Calculations on an O atom (in C8H12HfNO2; bonded to C and Hf; accepting an H bond from O; one of 2 alike) of the adsorbed product of the step O-Hf(C5H5)(NMe2)2* + HCOOH → O-Hf(C5H5)(NMe2)(O2CH)* + HNMe2 (earlier: HfCp(NMe2)3 binds at O-H and loses NMe2 as HNMe2) on (101) face of alpha-cristobalite SiO2 carrying 4.9 hydroxyls per square nanometre as single silanols (areal coverage of 0.61 per square nanometer) with HSE06 ΔSCF on r²SCAN+rVV10 geometries (remark: its lab check passed, but had no case like this; the product may have lower forms) yield an O 1s BE (vs. E_vac of the adsorbate-free surface, one-point calibration to experiment) of 538.01 eV and a ΔE_B(O 1s) relative to the substrate line of 0.06 eV.

With DFT (LDA), we obtain for BaTiO3 (perovskite, 8 f.u. cell, 5 Zr in place of Ti) (one quasi-random cell, stress-free, space group Pm, pseudocubic axes a ≤ b ≤ c, single domain at 0 K and fixed strain) (remark: the same calculation in r2SCAN+rVV10 missed its lab check; functionals give different space groups; the cell is polar, so this may be a frozen ferroelectric's response) a mean static relative permittivity of 68.4, a total (electronic + ionic) dielectric constant along a of 83.1, an ε_b(0) of 61.3 and a static ε_r along c of 60.8.

With r²SCAN+rVV10, we obtain for the reaction NH2* + H2S → SH* + NH3 (surface group's replacement) on GaN(10-10) with NH2 on every surface Ga and H on every surface N, one per atom (in-plane supercell area 0.99 nm²) (remark: not checked against measurements; a higher saddle may lie on the way; the saddle covers only a later part of the step) an activation energy relative to the initial point of the path of 1.05 eV, a transition-state energy relative to the separated reactants of 0.36 eV and an activation energy of the reverse reaction starting from the adsorbed products of 1.27 eV.

Calculations on SiCl2F2 adsorbed on Co/Si-terminated CoSi(100) with rev-vdW-DF2 (remark: an adsorbed state has a lower form, perhaps behind a barrier) yield a zero-point energy change on adsorption (ΔZPE) of 0.02 eV, a net atoms-in-molecules (AIM) charge of the adsorbate of -0.03 e, a ΔWF on adsorption, 1.17 nm² per adsorbate of -0.24 eV and a maximum harmonic vibrational wavenumber of the adsorbate of 949 cm-1.